First-principles data

## (11$\bar{2}$0)-oriented Nb$_{4}$SnC$_{2}$S surface (P$\bar{6}$m2, No. 187), 8.1-Å-thick slab
HSE06 hybrid DFT results
density of states within about 0.2 eV of the Fermi level: 0.460 states/eV per atom

## VIn$_{31}$ (I4/mmm, No. 139)
N12 results
density of states within about 0.4 eV of the Fermi level: 0.510 states/eV per atom
spin polarisation near the Fermi level: 6.50 %
largest spin moment on one atom: 2.283 μB

## Co$_{4}$Pt$_{3}$Pd$_{2}$Ni (P4/mmm, No. 123)
MACE-MPA-0 (machine-learned potential) results
remark: without LO-TO splitting
highest zone-center phonon frequency: 213 cm⁻¹

## Y2Ga2ICl7 (P1)
r²SCAN+rVV10 results
remark: doubtful
hole mass (harmonic mean over directions): 1.473 m_e

## CaSO4 (I41/a), neutral S vacancy, 24-atom cell, from the pure elements
r2SCAN meta-GGA results
formation energy: 9.72 eV

## (100)-oriented Ti$_{5}$Zn$_{2}$Al surface (I4/mmm, No. 139), 5.9-Å-thick slab
r²SCAN+D3(BJ) results
remark: doubtful: it includes the strain energy of another functional's geometry
surface energy: 2.28 J/m²

## KGeVCl$_{6}$ (P312, No. 149)
r²SCAN+rVV10 results
volume: 26.9 Å³ per atom

## IrO2 (P42/mnm)
BEEF-vdW results
density of states within about 0.4 eV of the Fermi level: 0.515 states/eV per atom

## SrAg$_{2}$BiF$_{8}$ (P$\bar{1}$, No. 2), neutral vacant F site (next to 1 Ag), supercell size: 36 atoms, reference: pure elements
HSE06 hybrid DFT results
remark: doubtful: it includes the strain energy of another functional's geometry
formation energy: 0.82 eV

## Sr$_{2}$LaMn$_{2}$O$_{7}$ (I4/mmm, No. 139), neutral vacant O site (site 2 of 3), calculated in a cell of 48 atoms
r²SCAN+rVV10 results
density of states within about 0.4 eV of the Fermi level: 0.105 states/eV per atom
spin polarisation near the Fermi level: 81.42 %
net spin moment of the cell: 30 μB
largest spin moment on one atom: 3.401 μB

## Pt$_{2}$Sn$_{3}$ (P6$_{3}$/mmc, No. 194), Sc substituting for Pt, with 8.33% scandium
r2SCAN meta-GGA results
lattice constant a: 4.392 Å
lattice constant c: 13.21 Å
mean distance from the doped site to its 8 nearest neighbours: 2.924 Å
change in volume per atom: 2.126 %

## Ta3Ir5 (Cmmm), neutral Ir-on-Ta antisite (next to 10 Ir and 2 Ta), 32-atom cell, Ir-rich
r2SCAN meta-GGA results
formation energy: -0.66 eV

## Sc$_{4}$Pt$_{2}$Zn (R$\bar{3}$m, No. 166), Zr substituting for Sc (11-fold site), 1/16 substitution
DFT (PBEsol) results
substitution energy: 0.58 eV

## Cu$_{2}$ZnSiSe$_{4}$ (Pmn2$_{1}$, No. 31), Ge substituting for Si, 1/4 substitution
HSE06 hybrid DFT results
calculated widest gap near the Fermi level: 1.458 eV
calculated gap between filled and empty levels: 1.458 eV
observed: undoped Cu2ZnSiSe4 (wurtz-stannite, Pmn21): band gap 2.2 eV (300 K, indirect)

## (11$\bar{2}$0)-oriented CaZnGe surface (P$\bar{6}$m2, No. 187), 6.3-Å-thick slab
r2SCAN meta-GGA results
work function: 4.13 eV

## ZnTe (P6$_{4}$22, No. 181), Pt substituting for Zn, 1/12 substitution
DFT-LDA results
remark: doubtful: it includes the strain energy of another functional's geometry
substitution energy: 0.98 eV

## CsSbF4 (C2), (100) surface, 3.8 Å film
HSE06 hybrid DFT results
electron affinity: 1.94 eV

## ordered CdS$_{0.2}$Se$_{0.8}$ (I$\bar{4}$, No. 82), neutral native Se interstitial, calculated in a cell of 30 atoms
r²SCAN+D3(BJ)-ATM results
calculated widest gap near the Fermi level: 0.868 eV
calculated gap between filled and empty levels: 0.868 eV

## GaAl$_{5}$As$_{5}$Sb (P3m1, No. 156), P substituting for Sb, 1/4 substitution
r2SCAN meta-GGA results
lattice constant a: 4.053 Å
lattice constant c: 19.83 Å
mean distance from the doped site to its 4 nearest neighbours: 2.388 Å
change in volume per atom: -1.568 %

## NbCrB$_{2}$ (Pm, No. 6)
DFT (PBEsol) results
density of states within about 0.4 eV of the Fermi level: 0.534 states/eV per atom

## zircon (ZrSiO$_{4}$), As substituting for Si, 1/6 substitution
HSE06 hybrid DFT results
remark: doubtful: it includes the strain energy of another functional's geometry
substitution energy: 7.71 eV

## HfZrSeTe$_{3}$ (Cm, No. 8)
HSE06+D3(BJ) results
remark: doubtful: it includes the strain energy of another functional's geometry
formation energy: -1.12 eV per atom

## MgCdZn2O4 (Cmmm), N substituting for O (next to 2 Cd, 2 Mg and 2 Zn), 1 in 16
DFT (PBEsol) results
net spin moment of the cell: 1 μB
largest spin moment on one atom: 0.439 μB

## MoO$_{3}$ (P4/nmm, No. 129)
DFT (PBEsol) results
shear modulus (Hill average): 76.72 GPa
Young's modulus (Hill average): 190.0 GPa
elastic constant C11: 291.9 GPa
elastic constant C12: 158.4 GPa
elastic constant C13: 63.96 GPa
elastic constant C44: 45.75 GPa

## Zr2SbP (P63/mmc), (11-20) surface, 5.7 Å film
SevenNet-l3i5 (machine-learned potential) results
surface energy: 1.43 J/m²

## La$_{3}$Ga$_{3}$Al (P$\bar{1}$, No. 2), Gd substituting for La (next to 4 Al and 7 Ga), 1/12 substitution
HISS results
density of states within about 0.4 eV of the Fermi level: 0.384 states/eV per atom
spin polarisation near the Fermi level: 6.36 %
net spin moment of the cell: 8.597 μB
largest spin moment on one atom: 7.244 μB

## BaCu$_{4}$As$_{2}$ (R$\bar{3}$m, No. 166), S substituting for As, 1/8 substitution
DFT (PBEsol) results
density of states within about 0.4 eV of the Fermi level: 0.282 states/eV per atom

## In6Se3S2 (C2/m), neutral In vacancy (next to 3 S), 33-atom cell
HSE06 hybrid DFT results
remark: doubtful
density of states within about 0.4 eV of the Fermi level: 0.141 states/eV per atom

## AgAlSiTe$_{2}$Se$_{2}$ (C2, No. 5)
r²SCAN+D3(BJ) results
remark: doubtful
mean electron effective mass: 0.32 electron masses

## MnP-type PdGe (Pnma), (110) surface, 6.1 Å film
SOGGA results
density of states within about 0.2 eV of the Fermi level: 0.480 states/eV per atom

## Co$_{3}$Ga$_{4}$ (R$\bar{3}$m, No. 166), Ir substituting for Co (11-fold site), 1/12 substitution
r2SCAN meta-GGA results
density of states within about 0.4 eV of the Fermi level: 0.667 states/eV per atom

## Hf$_{3}$TiS$_{2}$Se$_{6}$ (C2, No. 5)
PET-OMAD-S+D3(BJ) (machine-learned potential) results
volume: 21.1 Å³ per atom